B2GP-PLYP-D3(BJ)//ωB97X-D3(BJ) predicts that the gas-phase dissociative ionization e⁻ + ZrCl3(NMe2) → ZrCl3 + NMe2⁺ + 2 e⁻ (remark: not checked against measurements; a ground state's spin is unsure; the ion is taken intact, though it has a lower isomer) has a thermochemical threshold energy at 0 K of 12.81 eV.
B2GP-PLYP-D3(BJ)//ωB97X-D3(BJ) predicts that Br⁻ formation from gaseous PtBr2 by electron-induced ion-pair dissociation, leaving PtBr⁺ (remark: not checked against measurements) has a thermochemical threshold energy at 0 K of 9.14 eV.
PBE0-D3(BJ)//ωB97X-D3(BJ) predicts that the gas-phase dissociative ionization e⁻ + GeH3(OMe) → GeH3 + OCH3⁺ (rearranged) + 2 e⁻ (remark: not checked against measurements) has a thermochemical threshold energy at 0 K of 10.85 eV.
ωB97M-V//ωB97X-D3(BJ) gives the gas-phase ion-pair formation e⁻ + Ga(allyl)Me2 → GaMe2⁺ + allyl⁻ + e⁻ (remark: not checked against measurements) a thermochemical threshold energy at 0 K of 7.95 eV.
B2GP-PLYP-D3(BJ)//ωB97X-D3(BJ) predicts that the gas-phase ion-pair formation e⁻ + CoCl2(OH2) → CoCl2⁻ + H2O⁺ + e⁻ (remark: not checked against measurements; spin-contaminated) has a thermochemical threshold energy at 0 K of 10.49 eV.
r2SCAN-D4//ωB97X-D3(BJ) predicts that the gas-phase dissociative electron attachment e⁻ + AlHMeCl → AlHMe + Cl⁻ (remark: not checked against measurements) has a thermochemical threshold energy at 0 K of 1.56 eV.
ωB97M-V//ωB97X-D3(BJ) predicts that the gas-phase ion-pair formation e⁻ + GaBr3(OMe2) → GaBr2(OMe2)⁺ + Br⁻ + e⁻ (remark: not checked against measurements) has a thermochemical threshold energy at 0 K of 6.92 eV.
B2GP-PLYP-D3(BJ)//ωB97X-D3(BJ) predicts that the gas-phase ion-pair formation e⁻ + TiCp → Ti⁺ + Cp⁻ + e⁻ (remark: not checked against measurements; a ground state's spin is unsure) has a thermochemical threshold energy at 0 K of 8.48 eV.
r2SCAN-D4//ωB97X-D3(BJ) predicts that the gas-phase dissociative electron attachment e⁻ + GaMe2(SiH3) → GaMe(SiH3) + CH3⁻ (remark: not checked against measurements) has a thermochemical threshold energy at 0 K of 3.02 eV.
r2SCAN-D4//ωB97X-D3(BJ) predicts that the gas-phase dissociative ionization e⁻ + Li(MeCp) → Li + MeCp⁺ + 2 e⁻ (remark: not checked against measurements; a ground state's spin is unsure) has a thermochemical threshold energy at 0 K of 11.13 eV.
CCSD(T)//ωB97X-D3(BJ) predicts that the gas-phase dissociative ionization e⁻ + RhH(CO)2 → Rh(CO)2⁺ + H + 2 e⁻ (remark: not checked against measurements; a ground state's spin is unsure) has a thermochemical threshold energy at 0 K of 10.77 eV.
B2GP-PLYP-D3(BJ)//ωB97X-D3(BJ) predicts that the gas-phase dissociative ionization e⁻ + (CF3CO)2O → CF3C(O)OCO + CF3⁺ + 2 e⁻ (parent molecule: trifluoroacetic anhydride) (remark: this method's mean absolute error is over its lab check's limit) has a thermochemical threshold energy at 0 K of 12.72 eV.